Computed values

B3LYP predicts that Al2NP [Pmc21, #26] (-1.5% [010] uniaxial strain) has a calculated band gap of 2.10 eV. OFR2 gives HfZr2B6 [P6/mmm, #191] a formation energy of -1.04 eV atom⁻¹. DFT-PBEsol gives Ag4Hg [Immm, #71] a bulk modulus of 110 GPa. PET-OMAD-S (machine-learned potential) gives Y2SSe2 [Immm, #71] (+3% (100) biaxial strain) an atomic volume of 28.1 A^3/atom. DFT (LDA) gives ScZrCu2 [P4mm, #99] a formation energy of -0.14 eV atom⁻¹. DFT-r2SCAN predicts that Ga2InAsSb2 [Imm2, #44] (+4.5% [001] uniaxial strain) has an atomic volume of 29.3 A^3/atom. DFT-PBEsol gives TiMnRhSn [F-43m, #216] (at the lattice parameters of TiMnCoSn) a maximum local spin moment of 0.000 Bohr magnetons. DFT-PBEsol predicts that Zr3TaC4 [Cmmm] has an e-ph coupling constant of 0.390 and an average distance an electron travels between collisions at 300 K of 9.569 nm. DFT-r2SCAN gives MgCdZn3S5 [R3m, #160] a unit cell dimension a of 3.907 angstrom, a lattice constant c of 48.33 angstrom, a ρ_calc of 3.846 g cm⁻³ and a mean nearest-neighbour distance of 2.364 angstrom. DFT-PBEsol predicts that SrPdAuSi2 [I-4m2, #119] (-1.2% [110] uniaxial strain) has a wavenumber of the lowest-lying optical phonon at the Brillouin zone centre (negative if imaginary) of 64.22 cm^-1. DFT-r2SCAN predicts that CsLiZnS2 [C2/c, #15] has a mh* (harmonic average over directions) of 0.742 m₀ and a frequency of the highest optical mode at Γ in the computed cell of 340.4 cm^-1. DFT-HSE06 predicts that ordered Sr0.25Ca0.75O [Pm-3m, #221] has a calculated minimum direct band gap of 5.022 eV. RPA@r2SCAN predicts that LiNbO3-type zinc metatitanate [R3c, #161] has a formation energy of -2.60 eV atom⁻¹. Measurements on ZnTiO3 (R-3) find a formation enthalpy of -309.1 kcal/mol (298 K). RPA@r2SCAN gives K2GaInO4 [P2/m, #10] a formation energy of -1.87 eV atom⁻¹. DFT-PBEsol gives BeAg2GeS4 [I-4, #82] (+2.25% shear, axes [110] and [001]) a strain energy per atom of 0.818 meV atom⁻¹ and a tangential stress of 0.610 GPa. DFT-PBEsol gives Ti3Mo3Al2 [Pmm2] a wavenumber of the lowest-lying optical phonon at the Brillouin zone centre (negative if imaginary) of 92.02 cm^-1.